Relaxed structures from a DFT study of these cases:
- a Si dangling bond (backed by three N) with P in place of the Si near the interface of Si3N4 on the polar faces of Al0.25Ga0.75N
- a Si dangling bond (backed by three N) near the interface of Si3N4 on the polar faces of Al0.25Ga0.75N

They can include metastable forms and reference structures, such as a clean host or a free molecule. Learned potentials proposed many of the starting structures, and made any amorphous part.

A periodic cell (Al20Ga55H20N146PSi49), relaxed in r2SCAN:
291
Lattice="11.4786 0 0 -0.4415 11.4701 0 -0.3003 -0.2072 23.7841" pbc="T T T"
H 7.274 10.298 0.017
N 10.191 1.192 0.452
N 0.057 6.635 0.555
N 9.171 4.415 0.684
N 6.984 1.995 0.813
N 3.842 2.725 0.8
N 0.75 3.521 0.83
N 6.087 5.038 0.807
N 2.13 8.899 0.84
N 10.567 9.68 0.827
N 4.305 11.079 0.769
N 1.638 0.416 0.936
N 3.108 5.806 0.94
N 8.303 7.37 0.936
N 5.244 8.048 0.919
N 7.465 10.425 1
Ga 8.738 2.49 1.231
Al 0.403 1.675 1.336
Ga 10.146 7.86 1.339
Al 9.248 10.964 1.306
Ga 6.534 0.283 1.405
Ga 3.363 0.904 1.409
Ga 5.679 3.192 1.407
Ga 2.587 4.092 1.439
Ga 10.957 4.869 1.401
Ga 1.802 7.051 1.382
Al 0.843 10.189 1.406
Ga 7.836 5.571 1.466
Al 4.761 6.279 1.465
Ga 6.984 8.639 1.548
Ga 3.903 9.34 1.497
N 8.793 2.515 3.248
N 9.225 10.937 3.227
N 0.355 1.753 3.257
N 10.964 4.844 3.311
N 10.102 7.841 3.296
N 0.861 10.075 3.318
N 6.525 0.204 3.362
N 3.49 0.958 3.365
N 5.655 3.323 3.365
N 2.575 4.055 3.392
N 7.825 5.546 3.383
N 4.82 6.331 3.382
N 1.737 7.111 3.374
N 3.895 9.322 3.422
N 6.947 8.612 3.455
Ga 1.685 0.446 3.904
Ga 10.097 1.241 3.935
Ga 6.996 2.012 3.918
Al 3.039 5.825 3.925
Ga 10.546 9.651 3.924
Ga 3.898 2.752 3.984
Ga 0.805 3.514 3.956
Ga 9.203 4.281 3.952
Al 6.083 5.056 3.979
Ga -0.033 6.607 3.99
Ga 8.331 7.343 3.981
Al 5.213 8.081 4.016
Al 2.136 8.857 3.994
Ga 7.452 10.437 3.964
Ga 4.342 11.148 4.024
N 2.994 5.838 5.85
N 1.691 0.457 5.882
N 10.095 1.223 5.889
N 6.985 1.954 5.895
N 3.89 2.746 5.927
N 0.772 3.539 5.914
N 9.251 4.295 5.902
N 6.103 5.04 5.863
N -0.033 6.554 5.941
N 8.333 7.357 5.916
N 5.187 8.127 5.895
N 2.16 8.849 5.896
N 10.533 9.649 5.877
N 7.419 10.453 5.918
N 4.364 11.128 5.979
Al 6.543 0.21 6.524
Ga 8.757 2.492 6.508
Ga 5.665 3.252 6.528
Ga 2.566 4.045 6.52
Al 10.981 4.796 6.519
Ga 7.871 5.552 6.495
Ga 4.769 6.316 6.516
Al 1.719 7.092 6.49
Ga 10.112 7.871 6.528
Ga 6.973 8.641 6.502
Al 3.889 9.365 6.52
Ga 0.828 10.144 6.543
Ga 9.208 10.912 6.537
Ga 3.449 0.96 6.559
Ga 0.383 1.733 6.551
N 6.531 0.208 8.429
N 10.989 4.783 8.416
N 7.823 5.546 8.432
N 1.723 7.091 8.38
N 6.939 8.619 8.446
N 3.916 9.324 8.41
N 3.416 0.995 8.523
N 0.413 1.693 8.525
N 8.752 2.493 8.452
N 5.625 3.275 8.488
N 2.607 3.999 8.481
N 4.822 6.308 8.475
N 10.103 7.905 8.47
N 0.842 10.187 8.518
N 9.207 10.908 8.49
Ga 9.195 4.302 9.022
Al 6.101 5.023 9.044
Ga -0.043 6.596 9.019
Ga 8.31 7.354 9.006
Al 5.215 8.084 9.025
Ga 10.084 1.227 9.106
Ga 6.973 1.988 9.087
Al 3.893 2.749 9.101
Ga 0.839 3.508 9.127
Ga 3.016 5.806 9.087
Ga 2.149 8.854 9.11
Ga 7.422 10.402 9.078
Ga 4.304 11.128 9.062
Al 1.713 0.447 9.167
Ga 10.555 9.687 9.184
N 9.189 4.3 10.949
N 6.12 4.988 10.937
N -0.023 6.634 10.943
N 8.337 7.373 10.916
N 5.2 8.077 10.912
N 3.894 2.756 11.002
N 2.957 5.831 11.036
N 7.424 10.4 11.041
N 4.255 11.041 11.002
N 1.68 0.447 11.095
N 10.063 1.284 11.053
N 7.029 1.966 11.059
N 0.814 3.485 11.127
N 2.171 8.801 11.08
N 10.553 9.745 11.205
Ga 10.965 4.856 11.509
Ga 6.457 0.153 11.591
Al 8.774 2.563 11.568
Ga 5.663 3.216 11.63
Ga 7.851 5.61 11.564
Ga 4.776 6.261 11.55
Ga 10.092 7.892 11.59
Ga 6.973 8.586 11.552
Al 3.921 9.26 11.605
Ga 3.47 0.96 11.71
Al 0.346 1.699 11.653
Al 1.665 7.064 11.667
Ga 2.597 4.048 11.786
Ga 9.123 11.012 11.751
Ga 0.935 10.111 11.87
H 0.223 1.516 13.234
H 3.718 1.11 13.288
N 6.082 -0.028 13.422
N 8.915 2.922 13.379
N 10.793 5.184 13.44
N 4.998 6.092 13.447
N 6.965 8.264 13.438
N 8.072 5.755 13.478
N 1.386 7.147 13.538
N 9.983 7.804 13.488
N 4.044 8.682 13.556
N 5.567 3.12 13.721
N 2.94 4.263 13.665
N 9.015 -0.031 13.8
N 1.552 9.831 13.824
H 6.54 3.367 13.938
H -0.016 4.521 13.861
Si 9.142 4.542 13.895
H 4.255 9.616 13.948
Si 8.381 7.401 13.984
Si 5.475 7.601 14.038
Si -0.218 6.828 14.094
Si 4.551 4.637 14.209
H 0.436 2.654 14.312
Si 2.365 8.344 14.313
Si 5.591 1.312 14.449
H 9.318 10.953 14.352
Si 6.947 11.145 14.486
Si 8.822 1.689 14.552
N 0.546 3.385 15.028
N 7.25 1.351 15.135
Si 2.174 3.883 15.136
Si 0.892 10.619 15.122
N 1.525 0.82 15.395
N 10.665 10.67 15.546
N 9.207 4.352 15.577
N 3.376 2.736 15.723
N 8.455 7.846 15.697
N 4.643 0.438 15.767
N 10.072 1.847 15.751
N 5.672 7.623 15.752
N 6.578 10.131 15.786
N 4.719 4.824 15.936
N -0.385 6.785 15.856
Si 10.595 3.458 16.026
H 9.236 5.258 16.016
N 2.772 8.044 16
Si -0.11 0.837 16.13
Si 3.025 1.181 16.173
N 1.944 5.236 16.273
Si 7.016 8.547 16.314
Si 9.831 7.65 16.694
Si 4.344 7.915 16.733
Si 4.572 3.33 16.847
N 1.277 10.05 16.771
Si 5.255 10.834 16.772
H 6.472 2.067 16.941
Si 3.457 5.375 17.048
Si 0.497 5.754 17.017
Si -0.373 10.248 17.174
N 4.231 9.55 17.369
N 11.022 4.22 17.479
Si 2.497 9.167 17.453
N 5.713 2.331 17.575
N 2.62 1.378 17.822
N 10.295 8.936 17.778
N -0.176 0.38 17.866
N 9.368 6.458 17.887
N 4.032 6.698 17.934
N 6.837 0.034 18.007
P 7.948 5.71 18.006
N 7.1 8.679 18.041
N 3.547 4.016 18.067
H 2.082 0.642 18.253
N 0.535 6.755 18.45
Si 7.364 10.305 18.733
Si 2.748 2.756 18.844
Si 10.053 3.885 18.932
Si 5.967 1.201 19.011
N 9.54 2.255 19.042
N 8.319 4.609 19.166
N 2.088 8.847 19.184
Si 10.313 0.726 19.281
Si 10.509 6.496 19.257
N 8.968 10.681 19.332
H 8.569 2.279 19.404
Si 10.091 9.318 19.487
Si 6.509 8.068 19.629
Si 4.217 6.287 19.653
N 4.931 -0.152 19.772
N 1.325 3.047 19.819
Si 1.559 7.286 19.786
N 3.895 2.353 20.024
N 5.433 4.973 20.025
N 10.904 4.978 19.955
N 2.518 5.875 20.108
N 9.789 7.78 20.114
N 4.864 7.908 20.098
N 6.538 2.224 20.24
N 6.663 9.71 20.192
N 2.161 0.333 20.361
Si 7.114 5.154 20.425
N -0.037 9.891 20.439
Si 1.725 10.074 20.44
Si 1.131 4.66 20.471
N 7.386 6.856 20.477
Si 3.812 0.766 20.621
Si 5.228 3.245 20.586
Si 4.756 9.709 20.649
Si 1.137 1.604 20.903
N 10.99 0.95 20.997
H -0.403 10.707 20.953
N 0.655 7.383 21.393
Si 8.728 7.474 21.434
H 0.138 8.264 21.373
H 7.588 1.009 21.624
N 3.114 9.825 21.554
Si 7.264 10.164 21.78
N 8.343 0.361 21.929
N 7.342 4.529 22.049
N 4.668 3.566 22.247
N 0.779 4.846 22.184
N 8.326 8.904 22.228
N 5.523 10.127 22.25
N 4.069 0.912 22.314
N 9.575 6.085 22.252
Si 9.783 1.282 22.363
N 1.686 2.315 22.383
N 10.097 3.066 22.375
H 5.33 6.138 22.459
Si -0.143 6.259 22.522
Si 8.963 4.449 22.705
Si 3.481 2.417 22.849
Si 5.734 4.768 22.849
Si 4.038 10.807 22.798
Si 0.38 3.357 22.889
H 1.916 8.678 23.603
H 10.185 9.451 23.587
H 7.934 7.289 23.709
H 4.968 7.897 23.682

A periodic cell (Al20Ga55H20N146PSi49, charge +1, net moment 1 μB), relaxed in r2SCAN:
291
Lattice="11.4786 0 0 -0.4415 11.4701 0 -0.3003 -0.2072 23.7841" pbc="T T T"
H 7.244 10.324 0.008
N 10.172 1.2 0.47
N 0.015 6.641 0.551
N 9.148 4.409 0.668
N 6.964 1.98 0.772
N 3.797 2.709 0.849
N 0.723 3.514 0.842
N 6.065 5.027 0.795
N 2.105 8.9 0.84
N 10.541 9.684 0.817
N 4.285 11.079 0.772
N 1.614 0.418 0.922
N 3.079 5.807 0.946
N 8.284 7.371 0.911
N 5.222 8.041 0.912
N 7.449 10.421 0.993
Ga 8.711 2.501 1.25
Ga 10.115 7.866 1.345
Al 9.227 10.967 1.315
Ga 6.519 0.278 1.428
Ga 3.334 0.886 1.448
Al 0.383 1.673 1.363
Ga 5.664 3.183 1.411
Ga 10.923 4.868 1.406
Ga 1.775 7.053 1.389
Al 0.82 10.192 1.412
Ga 2.555 4.103 1.47
Ga 7.816 5.574 1.454
Al 4.738 6.273 1.467
Ga 6.965 8.632 1.542
Ga 3.883 9.331 1.498
N 8.774 2.516 3.249
N 9.211 10.938 3.228
N 0.343 1.752 3.272
N 10.948 4.846 3.311
N 10.086 7.845 3.295
N 0.847 10.08 3.32
N 6.513 0.206 3.369
N 3.473 0.951 3.386
N 5.646 3.318 3.361
N 2.559 4.057 3.41
N 7.811 5.548 3.37
N 4.807 6.329 3.38
N 1.72 7.114 3.376
N 6.934 8.613 3.447
N 3.883 9.321 3.42
Ga 1.669 0.444 3.932
Ga 10.082 1.241 3.944
Ga 6.983 2.012 3.939
Al 3.026 5.83 3.937
Ga 10.534 9.652 3.933
Ga 3.886 2.752 3.994
Ga 0.789 3.516 3.972
Ga 9.187 4.287 3.958
Al 6.073 5.056 3.979
Ga -0.049 6.61 3.996
Ga 8.316 7.344 3.982
Al 5.202 8.08 4.019
Al 2.123 8.859 4
Ga 7.441 10.433 3.972
Ga 4.331 11.143 4.038
N 1.685 0.461 5.897
N 10.089 1.228 5.894
N 6.981 1.957 5.904
N 3.887 2.75 5.933
N 0.765 3.544 5.923
N 9.245 4.3 5.903
N 6.099 5.043 5.861
N 2.99 5.844 5.856
N -0.04 6.559 5.944
N 8.327 7.36 5.915
N 5.184 8.131 5.896
N 2.156 8.854 5.899
N 10.528 9.653 5.882
N 7.415 10.455 5.921
N 4.362 11.129 5.986
Al 6.541 0.213 6.535
Ga 8.755 2.499 6.517
Ga 5.663 3.259 6.537
Ga 2.561 4.051 6.527
Al 10.975 4.802 6.527
Ga 7.866 5.558 6.502
Ga 4.768 6.32 6.521
Al 1.713 7.097 6.495
Ga 10.104 7.875 6.535
Ga 6.97 8.644 6.509
Al 3.886 9.366 6.528
Ga 9.203 10.917 6.545
Ga 3.447 0.963 6.566
Ga 0.376 1.738 6.563
Ga 0.824 10.145 6.554
N 6.537 0.215 8.438
N 10.99 4.791 8.423
N 7.827 5.553 8.436
N 1.724 7.097 8.383
N 3.922 9.33 8.417
N 3.422 1 8.527
N 0.417 1.701 8.533
N 8.758 2.503 8.457
N 5.633 3.283 8.494
N 2.611 4.007 8.487
N 4.828 6.316 8.479
N 10.103 7.912 8.476
N 6.946 8.626 8.453
N 0.845 10.192 8.525
N 9.211 10.917 8.496
Ga 9.198 4.311 9.033
Ga -0.04 6.605 9.027
Ga 8.313 7.358 9.02
Al 5.223 8.091 9.031
Ga 10.087 1.238 9.114
Ga 6.984 1.997 9.094
Al 3.901 2.755 9.099
Ga 0.842 3.517 9.134
Al 6.108 5.033 9.052
Ga 3.022 5.817 9.088
Ga 2.153 8.858 9.112
Ga 7.429 10.408 9.085
Ga 4.31 11.135 9.068
Al 1.72 0.455 9.169
Ga 10.558 9.694 9.188
N 6.134 5.001 10.947
N 8.345 7.376 10.932
N 5.218 8.089 10.92
N 3.913 2.76 10.997
N 9.198 4.312 10.958
N 2.972 5.846 11.036
N -0.013 6.647 10.95
N 7.439 10.411 11.049
N 4.271 11.05 11.011
N 1.697 0.456 11.097
N 10.076 1.3 11.06
N 7.051 1.98 11.068
N 0.827 3.497 11.138
N 2.184 8.808 11.081
N 10.563 9.757 11.209
Ga 10.972 4.87 11.517
Ga 6.474 0.167 11.589
Al 8.795 2.581 11.591
Ga 5.679 3.227 11.619
Ga 7.866 5.614 11.592
Ga 4.79 6.275 11.553
Ga 10.1 7.904 11.598
Ga 6.989 8.599 11.564
Al 3.933 9.269 11.601
Ga 3.486 0.97 11.71
Al 0.361 1.707 11.653
Al 1.675 7.072 11.672
Ga 2.622 4.058 11.765
Ga 9.139 11.028 11.752
Ga 0.948 10.12 11.857
H 0.24 1.493 13.231
H 3.756 1.135 13.291
N 6.113 0.012 13.425
N 8.959 2.954 13.405
N 10.8 5.215 13.442
N 8.08 5.762 13.517
N 5.033 6.117 13.453
N 9.99 7.827 13.498
N 6.988 8.291 13.458
N 3.017 4.269 13.63
N 1.4 7.154 13.551
N 4.065 8.696 13.557
N 5.612 3.14 13.721
N 9.037 0.008 13.812
H 0.005 4.552 13.845
N 1.585 9.834 13.811
H 6.591 3.377 13.923
H 4.267 9.634 13.946
Si 9.171 4.574 13.954
Si 8.396 7.409 14.001
Si 5.495 7.627 14.039
Si -0.214 6.849 14.098
H 0.507 2.655 14.214
Si 4.611 4.654 14.199
Si 2.392 8.349 14.309
Si 5.622 1.349 14.437
H 9.335 10.971 14.351
Si 6.974 11.191 14.487
Si 8.861 1.729 14.581
N 0.607 3.398 14.923
Si 2.22 3.915 15.073
Si 0.898 10.592 15.104
N 7.277 1.388 15.157
N 1.53 0.793 15.386
N 10.669 10.632 15.522
N 9.3 4.333 15.625
N 3.379 2.739 15.701
N 8.457 7.831 15.718
N 4.666 0.467 15.768
N 10.142 1.849 15.774
N 5.686 7.657 15.757
N 6.598 10.182 15.792
N 4.77 4.817 15.944
N -0.379 6.79 15.866
Si 10.714 3.461 15.985
N 2.815 8.068 16.009
Si -0.092 0.782 16.134
Si 3.034 1.176 16.125
N 2.045 5.319 16.162
H 9.089 5.071 16.28
Si 7.035 8.588 16.282
Si 9.786 7.548 16.744
Si 4.553 3.333 16.826
Si 4.376 7.945 16.751
N 1.268 10.005 16.75
Si 5.273 10.873 16.773
H 6.429 2.064 16.922
Si 0.612 5.813 16.939
Si 3.506 5.4 17.023
Si -0.385 10.159 17.135
N -0.135 4.203 17.381
Si 2.511 9.174 17.442
N 4.248 9.589 17.403
N 5.701 2.364 17.581
N 2.606 1.348 17.788
N 10.267 8.882 17.782
N -0.153 0.27 17.861
N 9.356 6.355 17.949
N 6.859 0.131 18.033
N 3.483 4.005 18.036
N 4.07 6.705 17.956
N 7.077 8.771 17.995
H 2.078 0.594 18.205
N 0.603 6.766 18.406
H 9.041 2.532 18.476
P 7.928 5.945 18.679
Si 7.365 10.363 18.722
Si 2.638 2.743 18.751
Si 11.023 3.59 18.937
Si 5.935 1.293 19.002
N 9.897 2.295 18.966
N 8.113 4.459 19.167
Si 10.576 6.443 19.195
N 2.103 8.852 19.186
Si 10.359 0.656 19.266
N 8.966 10.655 19.357
Si 6.48 8.142 19.536
Si 10.098 9.262 19.484
N 1.117 3.043 19.722
Si 4.254 6.319 19.687
N 4.947 0.012 19.798
Si 1.57 7.295 19.783
N -0.436 4.977 19.93
N 7.508 6.871 20.045
N 3.573 2.397 20.111
N 5.303 4.946 20.085
N 9.907 7.715 20.136
N 4.887 7.942 20.129
N 6.251 2.526 20.234
N 2.549 5.891 20.152
N 6.611 9.769 20.154
Si 6.942 4.117 20.312
N 2.107 0.303 20.357
N -0.047 9.857 20.449
Si 1.703 10.051 20.435
Si 4.763 3.407 20.649
Si 1.2 4.764 20.585
Si 4.766 9.769 20.648
Si 3.728 0.78 20.658
Si 1.082 1.534 20.945
N 10.955 0.895 21.016
H -0.421 10.656 20.977
Si 8.718 7.361 21.315
N 0.692 7.372 21.424
H 0.139 8.23 21.375
N 3.129 9.892 21.515
Si 7.242 10.101 21.754
N 8.34 0.29 22.004
N 7.292 4.354 22.039
N 8.196 8.741 22.122
N 9.545 6.012 22.193
N 5.516 10.17 22.246
N 4.032 0.949 22.335
N 4.452 3.672 22.316
N 0.786 4.849 22.256
H 7.54 0.811 22.387
Si 9.778 1.251 22.393
N 1.632 2.325 22.359
N 10.087 3.037 22.367
H 5.418 6.156 22.436
Si -0.177 6.259 22.539
Si 8.918 4.398 22.678
Si 5.719 4.767 22.836
Si 4.033 10.839 22.813
Si 3.392 2.417 22.92
Si 0.33 3.349 22.911
H 1.882 8.667 23.603
H 10.199 9.454 23.577
H 7.925 7.308 23.684
H 4.946 7.88 23.675

A periodic cell (Al20Ga55H20N146PSi49, charge +2), relaxed in HSE06:
291
Lattice="11.4786 0 0 -0.4415 11.4701 0 -0.3003 -0.2072 23.7841" pbc="T T T"
H 7.27 10.315 0.012
N 10.173 1.203 0.464
N 0.013 6.646 0.54
N 9.144 4.415 0.663
N 6.966 1.979 0.779
N 0.723 3.517 0.84
N 6.066 5.026 0.789
N 10.544 9.687 0.831
N 4.288 11.075 0.769
N 1.615 0.418 0.929
N 3.795 2.707 0.85
N 8.287 7.374 0.92
N 5.224 8.041 0.922
N 2.104 8.903 0.853
N 3.078 5.809 0.951
N 7.454 10.418 0.997
Ga 8.708 2.501 1.262
Al 9.231 10.969 1.332
Ga 6.524 0.275 1.435
Al 0.387 1.673 1.37
Ga 5.665 3.182 1.418
Ga 10.923 4.868 1.408
Ga 1.777 7.057 1.399
Ga 10.116 7.873 1.36
Al 0.822 10.196 1.434
Ga 3.335 0.885 1.458
Ga 2.559 4.104 1.479
Ga 7.812 5.578 1.462
Al 4.735 6.273 1.478
Ga 3.883 9.329 1.51
Ga 6.965 8.632 1.559
N 9.212 10.939 3.238
N 0.345 1.754 3.275
N 8.776 2.517 3.252
N 10.947 4.848 3.309
N 10.087 7.845 3.303
N 0.849 10.082 3.334
N 6.515 0.206 3.373
N 3.477 0.952 3.391
N 5.647 3.318 3.363
N 2.559 4.058 3.414
N 7.812 5.548 3.373
N 4.808 6.328 3.386
N 1.718 7.114 3.38
N 3.885 9.323 3.427
N 6.935 8.614 3.458
Ga 1.673 0.447 3.941
Ga 6.984 2.011 3.946
Al 3.026 5.831 3.945
Ga 10.535 9.652 3.945
Ga 10.085 1.243 3.951
Ga 3.888 2.754 4.001
Ga 0.788 3.52 3.977
Ga 9.188 4.288 3.965
Al 6.074 5.055 3.987
Ga -0.048 6.609 4.005
Ga 8.316 7.343 3.994
Al 5.202 8.08 4.028
Al 2.126 8.858 4.01
Ga 7.44 10.435 3.983
Ga 4.333 11.143 4.048
N 1.687 0.462 5.903
N 10.091 1.228 5.898
N 6.983 1.957 5.908
N 3.888 2.75 5.937
N 0.767 3.544 5.926
N 9.245 4.3 5.907
N 6.101 5.042 5.867
N 2.992 5.844 5.861
N -0.039 6.559 5.949
N 8.328 7.36 5.922
N 5.187 8.13 5.903
N 2.157 8.854 5.907
N 10.529 9.652 5.89
N 7.417 10.455 5.928
N 4.364 11.13 5.992
Al 6.543 0.212 6.541
Ga 8.757 2.498 6.521
Ga 5.663 3.258 6.54
Ga 2.563 4.051 6.53
Al 10.976 4.802 6.533
Ga 7.867 5.558 6.507
Ga 4.769 6.321 6.525
Al 1.715 7.095 6.5
Ga 10.105 7.874 6.543
Ga 6.97 8.644 6.516
Al 3.89 9.364 6.533
Ga 3.448 0.964 6.572
Ga 0.378 1.738 6.566
Ga 0.826 10.147 6.559
Ga 9.205 10.918 6.551
N 6.539 0.215 8.444
N 10.991 4.79 8.429
N 7.829 5.553 8.442
N 1.725 7.096 8.388
N 3.924 9.328 8.423
N 3.426 0.999 8.531
N 0.419 1.7 8.536
N 8.76 2.502 8.46
N 5.636 3.282 8.496
N 2.613 4.008 8.489
N 4.829 6.315 8.482
N 10.103 7.911 8.483
N 6.948 8.625 8.459
N 0.847 10.192 8.53
N 9.213 10.917 8.501
Ga 9.198 4.308 9.034
Ga -0.039 6.605 9.027
Ga 8.313 7.357 9.025
Al 5.226 8.089 9.034
Ga 10.09 1.238 9.113
Ga 6.986 1.997 9.094
Al 3.902 2.756 9.098
Ga 0.846 3.516 9.132
Al 6.109 5.032 9.052
Ga 3.023 5.817 9.088
Ga 2.155 8.857 9.11
Ga 7.43 10.407 9.086
Ga 4.313 11.133 9.066
Al 1.722 0.455 9.171
Ga 10.56 9.694 9.188
N 6.135 4.999 10.948
N 8.345 7.375 10.94
N 5.221 8.085 10.926
N 3.915 2.76 10.999
N 9.2 4.31 10.962
N 2.973 5.846 11.038
N -0.014 6.647 10.955
N 4.275 11.047 11.012
N 1.703 0.456 11.104
N 10.079 1.298 11.06
N 7.051 1.976 11.069
N 0.83 3.499 11.135
N 2.184 8.806 11.083
N 7.442 10.408 11.053
N 10.564 9.755 11.213
Ga 10.974 4.867 11.511
Ga 6.478 0.163 11.587
Al 0.364 1.711 11.647
Al 8.796 2.577 11.587
Ga 5.682 3.225 11.611
Ga 7.866 5.61 11.585
Ga 4.79 6.271 11.551
Ga 10.101 7.904 11.597
Ga 6.99 8.598 11.567
Al 3.933 9.264 11.594
Ga 3.496 0.969 11.699
Al 1.675 7.072 11.67
Ga 9.143 11.029 11.74
Ga 2.624 4.058 11.758
Ga 0.948 10.119 11.848
H 0.245 1.501 13.228
H 3.807 1.149 13.298
N 6.113 0.006 13.425
N 8.959 2.95 13.404
N 10.803 5.21 13.444
N 8.081 5.754 13.514
N 5.038 6.103 13.454
N 9.985 7.82 13.502
N 6.987 8.283 13.469
N 3.018 4.266 13.63
N 1.394 7.153 13.557
N 4.062 8.682 13.561
N 5.609 3.132 13.722
N 9.032 0.018 13.82
H 0.006 4.55 13.843
N 1.585 9.83 13.815
H 6.586 3.365 13.928
Si 9.175 4.568 13.94
H 4.27 9.62 13.938
Si 8.392 7.395 13.993
Si 5.492 7.613 14.033
Si -0.219 6.843 14.088
H 0.514 2.656 14.217
Si 4.611 4.64 14.195
Si 2.39 8.348 14.305
Si 5.604 1.346 14.418
H 9.328 10.98 14.352
Si 6.97 11.203 14.486
Si 8.853 1.73 14.581
N 0.615 3.393 14.928
Si 2.226 3.915 15.071
Si 0.9 10.589 15.103
N 7.265 1.39 15.156
N 1.527 0.789 15.388
N 10.672 10.629 15.526
N 9.3 4.33 15.615
N 3.377 2.738 15.701
N 8.453 7.818 15.723
N 4.66 0.468 15.766
N 10.14 1.853 15.781
N 5.686 7.648 15.757
N 6.597 10.186 15.792
N 4.77 4.808 15.945
N -0.388 6.785 15.87
Si 10.716 3.464 15.97
N 2.813 8.066 16.015
Si -0.092 0.782 16.127
Si 3.031 1.175 16.121
N 2.048 5.315 16.168
H 9.087 5.077 16.253
Si 7.028 8.593 16.259
Si 9.796 7.572 16.724
Si 4.376 7.946 16.744
Si 4.549 3.323 16.822
N 1.27 10.009 16.754
Si 5.268 10.875 16.76
H 6.407 2.034 16.907
Si 0.613 5.81 16.927
Si 3.512 5.394 17.019
Si -0.379 10.164 17.135
N -0.146 4.22 17.373
Si 2.517 9.175 17.431
N 4.252 9.585 17.397
N 5.695 2.35 17.576
N 2.596 1.353 17.783
N 10.272 8.877 17.784
N -0.158 0.269 17.86
N 6.844 0.126 18.03
N 3.492 4.003 18.041
N 9.349 6.362 17.966
N 4.085 6.699 17.954
N 7.083 8.759 17.986
H 2.074 0.598 18.202
H 9.151 2.462 18.288
N 0.625 6.782 18.391
Si 2.639 2.742 18.745
Si 7.361 10.367 18.707
Si 11.042 3.594 18.923
P 8.154 5.931 18.906
Si 5.915 1.286 18.992
N 9.902 2.308 18.951
N 8.004 4.43 19.082
Si 10.648 6.489 19.225
N 2.113 8.857 19.182
Si 10.368 0.667 19.267
N 8.961 10.665 19.346
Si 6.456 8.167 19.511
Si 10.089 9.286 19.474
N 1.118 3.063 19.719
Si 4.25 6.313 19.678
N 4.937 0.006 19.793
Si 1.597 7.302 19.776
N -0.439 4.988 19.916
N 7.481 6.861 20.026
N 3.549 2.384 20.117
N 5.289 4.938 20.095
N 2.551 5.891 20.147
N 9.88 7.734 20.131
N 4.889 7.936 20.128
N 6.612 9.771 20.143
N 6.219 2.521 20.228
N 2.094 0.304 20.348
Si 6.882 4.102 20.321
N -0.051 9.856 20.441
Si 1.701 10.056 20.424
Si 1.201 4.768 20.584
Si 4.755 9.787 20.642
Si 3.716 0.766 20.663
Si 4.73 3.396 20.657
Si 1.083 1.544 20.94
N 10.952 0.909 21.006
H -0.418 10.658 20.968
H 0.136 8.225 21.336
N 0.671 7.356 21.377
Si 8.747 7.392 21.364
N 3.126 9.908 21.502
Si 7.226 10.12 21.748
N 8.341 0.29 22.009
N 7.294 4.362 22.015
N 8.17 8.749 22.119
N 0.778 4.848 22.247
N 9.54 6.017 22.181
N 5.509 10.18 22.228
N 4.022 0.949 22.334
N 4.44 3.67 22.318
H 7.547 0.809 22.403
Si 9.779 1.253 22.404
N 1.627 2.331 22.354
N 10.083 3.041 22.364
H 5.41 6.152 22.424
Si -0.174 6.256 22.541
Si 8.913 4.391 22.685
Si 5.706 4.766 22.837
Si 4.03 10.844 22.816
Si 3.383 2.413 22.926
Si 0.325 3.349 22.914
H 1.878 8.683 23.619
H 10.221 9.471 23.594
H 7.918 7.308 23.697
H 4.948 7.873 23.688
